Crystal; Space group; System; Functional; Remark; Result
In4Pd25V3; Fm-3m; C interstitial; DFT-r2SCAN; -; "binding energy of one added C atom 1.68 eV; volume that one added C atom takes up 1.7 Å³; change of the cell's net moment with one C atom added -2.78 μB"
Zn3Ni9MgTb2B3; R-3m; C interstitial; DFT-r2SCAN; in a cell of 36 atoms; "binding energy of one added C atom -2.35 eV; volume that one added C atom takes up 9.4 Å³"
Ni6Ho3Ge2; Im-3m; C interstitial; DFT-r2SCAN; 4f moments left out; "binding energy of one added C atom 0.43 eV; volume that one added C atom takes up -0.5 Å³; change of the cell's net moment with one C atom added 0.00 μB"
Pd16Hf5ScSi7; P4/mmm; C interstitial; DFT-r2SCAN; -; "binding energy of one added C atom 1.76 eV; volume that one added C atom takes up -0.3 Å³; change of the cell's net moment with one C atom added 0.00 μB"